* monoclinic bismuth diselenide in C2/m: r²SCAN+rVV10 mean atoms-in-molecules (AIM) basin volume for Bi 24.4 Å³, mean atoms-in-molecules (AIM) basin volume for Se 29.7 Å³